We ran transition-state theory on HSE06-D3(BJ)//r2SCAN+rVV10 on H2 adsorbed on a full inhibitor layer of ethanol (bound by EtOH + OH* → C2H5O* + H2O; 3.4 per nm²) on amorphous SiO2 with 4.1 OH per nm² (1.45 nm² cell, gas at 10 Pa) (remark: r2SCAN+rVV10 missed its lab check on layers' densities and losses; one patch of a glass that a learned potential made; the slab has a lower form) and found that its log10 θ_mol,eq (fractional, non-reactive) at 250 °C is -6.8.